- (110)-oriented Y2AgSe surface in Cmcm, 3.9 Å thin film: optPBE-vdW (remark: doubtful: it includes the strain energy of another functional's geometry) surface energy per unit area 1.15 J m-2
- B2 PdAl in Pm-3m: DFT (r2SCAN) (remark: doubtful) density of states within about 0.4 eV of the Fermi energy 0.324 states/eV per atom
- (100)-oriented Ta4AlSi surface in I422, 6.2 Å thin film: DFT (PBEsol) work function Φ 4.01 eV
- (10-10)-oriented YPo surface in Fm-3m, 6.3 Å thin film: DFT (r2SCAN) surface energy per unit area 0.66 J m-2
- TiSn2TaS8 in P2/m: r2SCAN+D3(BJ)-ATM density of states within about 0.4 eV of the Fermi energy 0.227 states/eV per atom
- Sc2Zr3Ti3P4 in Pmm2: PBEsol+DMFT calculated E_gap 0.00 eV
- (100)-oriented AcHO2 surface in P2_1, 8.5 Å thin film: HISS calculated E_gap 4.84 eV
- ZrGeSSe3 in Cmc2_1, Y_Zr, on 1 of 6 sublattice sites: r2SCAN+D3(BJ) substitutional energy 0.05 eV
- InGa3Sb4 in Pmm2, In_Ga^{0} (site 1 of 2), 32-atom host supercell: HISS calculated largest energy gap near the Fermi level 0.826 eV, calculated gap between the highest occupied and lowest unoccupied levels 0.826 eV [lab value: undoped Ga0.75In0.25Sb (alloy, F-43m): band gap = 0.5 eV (polycrystal, 300 K, electrical and optical)]
- VP2S6 in R3: r2SCAN+D3(BJ) length of lattice vector a 5.892 angstrom, unit-cell parameter c 18.80 angstrom, mass per unit volume 2.690 g/cm3, average distance from each atom to its closest neighbor 2.072 angstrom, avg. interlayer spacing 6.266 angstrom
- TiIrAl5 in P4/mmm, Ag_Ir, on 1 of 4 sublattice sites: r2SCAN-L density of states within about 0.4 eV of the Fermi energy 0.455 states/eV per atom
- D03 Cu3Al, Cd_Al, on 1 of 8 sublattice sites: DFT (r2SCAN) density of states within about 0.4 eV of the Fermi energy 0.262 states/eV per atom
- Ti5WZn2 in I4/mmm: DFT (PBEsol) density of states within about 0.4 eV of the Fermi energy 1.287 states/eV per atom
- Sr2AlNbO6 in Fm-3m, Co substituting for Nb, 1 in 4: r2SCAN+rVV10 substitutional energy 9.00 eV
- (100)-oriented Ba2OHI surface in C2/m, 12.2 Å thin film: DFT (PBEsol) VBM depth below vacuum 4.51 eV
- Ta3Ru4Al in R-3m, Nb_Ta (8-fold site), on 1 of 12 sublattice sites: DFT (r2SCAN) length of lattice vector a 4.384 angstrom, unit-cell parameter c 21.77 angstrom, ⟨d⟩ from the doped site to its 8 NNs 2.743 angstrom, relative variation of the volume per atom 0.053 %
- ZrTaCSn in P-3m1, (10-10) surface, 11.4 Å film: vdW-DF-C09 (remark: doubtful: it includes the strain energy of another functional's geometry) surface energy per unit area 2.81 J m-2
- (110)-oriented HfNH surface in F-43m, 10.4 Å thin film: DFT (PBEsol) electron affinity (EA) 2.67 eV
- Sc5AsSe5 in C2/m, (100) surface, 11.4 Å film: mBEEF work function Φ 3.80 eV
- In2PAs in Pmc2_1: hybrid DFT (HSE06) mean atomic volume 27.0 A^3/atom
- Sn5Ge8Si in Cm, Bi substituting for Sn (site 2 of 5), 1 in 15: r2SCAN+SOC (remark: doubtful: it includes the strain energy of another functional's geometry) substitutional energy 1.12 eV
- La6RhTe2 in P31m, Y_La (14-fold site), on 1 of 18 sublattice sites: BEEF-vdW density of states within about 0.4 eV of the Fermi energy 1.182 states/eV per atom
- tetragonal perovskite strontium hafnium oxide, Re_Sr, on 1 of 6 sublattice sites: DFT (PBEsol) (remark: doubtful: the cell, or its vacuum, may be too small for this result) ⟨d⟩ from the doped site to its 8 NNs 2.620 angstrom
- (100)-oriented CdZn4S4Se surface in I-4m2, 5.8 Å thin film: hybrid DFT (HSE06) surface energy per unit area 0.46 J m-2